First-principles data

trigonal CdSiNSb (P3m1), (11-20) surface plane, 7.8 Å thick / HSE06 / electron affinity 3.5 eV